1. Ti3C2As [P63/mmc, hexagonal]: DFT-r2SCAN K_0 203 GPa
2. Mn2CoSi [Pmmm]: DFT-r2SCAN mean Bader atomic volume of manganese 10.8 Å^3, mean Bader atomic volume of cobalt 12.1 Å^3, mean Bader atomic volume of silicon 13.6 Å^3
3. TiCr2O4 [I41/amd, tetragonal]: r2SCAN+U electron mass m* in the basal (ab) plane 1.6 m_e, electron effective mass along c 2.9 m_e
4. GaPd2Ca2 [Immm, orthorhombic]: DFT-r2SCAN number of electrons in occupied 4d states per Pd atom 9.5, palladium 4d band centre (filled states only, Fermi level at zero) -3.23 eV, number of electrons in occupied 4s states per Ga atom 1.5, gallium 4s band centre (filled states only, Fermi level at zero) -6.32 eV, number of electrons in occupied 4p states per Ga atom 2.6, gallium 4p band centre (filled states only, Fermi level at zero) -2.49 eV
5. Cr2SmSi2 [I4/mmm, tetragonal]: DFT-r2SCAN enthalpy of formation -0.57 eV per atom
6. Rb5ClF4 [C2/m, monoclinic]: r2SCAN+rVV10 energy above the ground-state hull 33 meV atom⁻¹, cohesive energy E_c 3.66 eV per atom, theoretical density 3.71 g/cm³
7. Pb3Lu5 [P63/mcm, hexagonal]: DFT-r2SCAN interband imaginary permittivity ε″ at 3 eV 16, interband imaginary permittivity ε″ at 5 eV 9.2
8. Zn2AuMn [F-43m, cubic]: DFT-r2SCAN site-projected magnetic moment of Mn 3.95 Bohr magnetons, site-projected magnetic moment of Au 0.05 Bohr magnetons
9. Pd6Bi2Te [Immm]: DFT-r2SCAN mean Bader atomic volume of palladium 18.7 Å^3, mean Bader atomic volume of bismuth 21.7 Å^3, mean Bader atomic volume of tellurium 21.1 Å^3
10. Fr2RbInF6 [Fm-3m]: DFT-r2SCAN linear pressure coefficient of E_g 80.3 meV/GPa, computed volume deformation potential of the band gap a_V -2.80 eV, computed direct band gap deformation potential ∂E_g,dir/∂ln V -4.85 eV, bulk modulus under hydrostatic loading 34.8 GPa
11. Ru2CrSr6O12 [C2/m, monoclinic]: r2SCAN+U nearest-neighbour Ru–O distance 1.93 Å, nearest-neighbour Cr–O distance 1.94 Å, nearest-neighbour Sr–O distance 2.43 Å
12. dysprosium stannate (Dy2Sn2O7) [Fd-3m, cubic]: DFT-r2SCAN density-of-states mass of conduction electrons 0.35 m_e, effective density of states in the conduction band at room temperature 5.3e+18 cm⁻³, energy separation between the two lowest conduction bands 1.68 eV, hole effective mass 1.9 m_e, m_h* (DOS) 4.4 m_e, effective density of states in the valence band at room temperature 2.4e+20 cm⁻³
13. ZnIrRh3 [C2/m, monoclinic], 193Ir Mössbauer spectrum: DFT-r2SCAN Ir IS vs. Ir metal 0.56 mm/s
14. InAuHf [I4/mmm, tetragonal]: DFT-r2SCAN 400–700 nm absorption cross section per volume of a sphere in water in the small-particle limit 9.4 μm²/μm³, 700–1350 nm absorption cross section per volume of a sphere in water in the small-particle limit 4.1 μm²/μm³
15. AuRhSr2C [P4/mmm, tetragonal]: DFT-r2SCAN nearest-neighbour Rh–C distance 1.92 Å, nearest-neighbour Sr–C distance 2.74 Å, nearest-neighbour Sr–Au distance 3.34 Å
16. ε-tricopper antimonide [Pmmn, orthorhombic]: DFT-r2SCAN unscreened free-carrier plasma energy ħω_p 4.85 eV, unscreened plasma energy (minimum over polarisation directions) 4.41 eV, lowest plasmon energy ħω_pl 15.15 eV, plasmonic quality factor −ε_1/ε_2 at 633 nm 0.16, total solar absorptance of an opaque surface 35 %, light transmittance τ_v of a 10 nm layer 15 %
17. C14H10Co2O10 [P-1, triclinic]: r2SCAN+rVV10 nearest-neighbour H–C distance 1.09 Å, nearest-neighbour C–O distance 1.14 Å, minimum C–C interatomic distance 1.35 Å, nearest-neighbour Co–C distance 1.74 Å
18. Zn4CuIr3 [I4/mmm, tetragonal]: DFT-r2SCAN enthalpy of formation -0.21 eV per atom
19. CaOBr2 [Cm, monoclinic]: DFT-r2SCAN Ca-site V_zz 2.94 ×10²¹ V/m², EFG asymmetry (Ca) 0.18, modulus of the calcium nuclear quadrupole coupling e²Qq/h 2.90 MHz, maximum calcium nuclear quadrupole resonance (NQR) frequency 0.620 MHz, O-site V_zz 23.2 ×10²¹ V/m², EFG asymmetry (O) 0.01
20. ordered Hf0.5Zr0.5Ga3 [P4/mmm, tetragonal]: DFT-r2SCAN mean Bader atomic volume of hafnium 14.9 Å^3, mean Bader atomic volume of zirconium 14.9 Å^3, mean Bader atomic volume of gallium 17.7 Å^3
21. Zr6FeLaCsCl18 [P-31c, trigonal]: r2SCAN+rVV10 number of electrons in occupied 5p states per Cs atom 6.0, cesium 5p band centre (filled states only, valence band top at zero) -8.62 eV, number of electrons in occupied 5d states per La atom 1.5, number of electrons in occupied 4f states per La atom 0.2, lanthanum 4f band centre (filled states only, valence band top at zero) -3.45 eV, number of electrons in occupied 3d states per Fe atom 6.8
22. L10 ZnPt: DFT-r2SCAN width of the hyperbolic region 0.00 eV, absorptive part ε_2 of the interband dielectric function averaged from 800 to 2500 nm 11
23. C26H28CoN4O12 [P-1]: r2SCAN+rVV10 shifted to the HSE06 gap static index of refraction (electronic only) 1.66, electronic part of the relative permittivity (ε_el) 2.75, real part of the complex refractive index at 589 nm 1.69, long-wavelength refractive-index anisotropy 0.219, Δn(589 nm) 0.238, Abbe number V_d 33
24. GaZn6Rh5 [Immm, orthorhombic]: DFT-r2SCAN 400–700 nm absorption cross section per volume of a sphere in water in the small-particle limit 19 μm²/μm³, 700–1350 nm absorption cross section per volume of a sphere in water in the small-particle limit 4.9 μm²/μm³